Computed values

Compound  Symmetry  System  Functional  Remark  Result
rhombohedral Sb2Te2S  #166  holes  r2SCAN + spin-orbit coupling  The undoped crystal's own electrons and holes change the coefficient by 10 μV/K or more up to 10¹⁸ per cm³ at 300 K, up to 10¹⁹ at 600 K and up to 10¹⁹ at 900 K, and the second set's often at heavier doping and lower temperature too. Those values hang on the gap, and on giving electrons and holes the same relaxation time. r2SCAN usually makes a gap too narrow. HSE06 gives these bands a gap of 0.15 eV  S (900 K, doping 1e+18 cm⁻³) 22 uV/K; S (900 K, doping 1e+19 cm⁻³) 175 uV/K; S (900 K, doping 1e+20 cm⁻³) 245 uV/K; S (900 K, doping 1e+21 cm⁻³) 120 uV/K
tetragonal EuLi2GeS4  #121  -  r²SCAN  without LO-TO splitting  highest phonon wavenumber at q = 0 (without LO–TO splitting) 396 cm^-1